| crystal | space group | system | functional | energy relative to the unstrained cell [meV/atom] | mean in-plane stress, positive in tension [GPa] |
|---|---|---|---|---|---|
| MoGeSi | Pnma | +1.2% biaxial strain in the (001) plane | PET-MAD-S 1.6 (machine-learned potential) | 5.627 | 4.934 |